Within vdW-DF3-opt2, the Sc2Ru3Al(010) surface (Cmmm, no. 65) (13.1 Å film) is found to have an electronic density of states near the Fermi level (within about 0.2 eV) of 0.928 states/eV per atom.